Simulation summary

## CuLaSrSe$_2$S (space group No. 63)
r2SCAN+rVV10 results
distance to the next valence band: 0.00 eV

## magnesium dinitrate (space group No. 164)
r2SCAN+rVV10 results
distance to the next valence band: 0.19 eV

## TlLiNa$_2$Cl$_4$ (space group No. 63)
r2SCAN+rVV10 results
distance to the next valence band: 0.00 eV

## Ca$_6$TeSe$_5$ (space group No. 12)
r2SCAN+rVV10 results
distance to the next valence band: 0.00 eV

## Zn$_3$Rb$_2$F$_8$ (space group No. 12)
r2SCAN meta-GGA results
distance to the next valence band: 0.26 eV

## CsGaS$_2$O$_8$ (space group No. 147)
r2SCAN meta-GGA results
distance to the next valence band: 0.00 eV

## Ni$_3$Zr$_3$As$_4$ (space group No. 220)
r2SCAN meta-GGA results
distance to the next valence band: 0.00 eV

## Rb2HfS3 (space group Cmcm)
r2SCAN+rVV10 results
distance to the next valence band: 0.10 eV

## Rb3AlSb2 (space group Ibam)
r2SCAN+rVV10 results
distance to the next valence band: 0.17 eV

## Cs3NdNb2O8 (space group P-3m1)
r2SCAN meta-GGA results
distance to the next valence band: 0.00 eV

## GaPb$_2$NaO$_6$ (space group No. 146)
r2SCAN meta-GGA results
distance to the next valence band: 0.00 eV

## C$_{10}$H$_{16}$Cl$_2$N$_4$O$_8$ (space group No. 2)
r2SCAN+rVV10 results
distance to the next valence band: 0.09 eV